Crystal  Symmetry  Functional  Formation energy [eV/atom]
BiSb  R3m  r2SCAN+D4  -0.01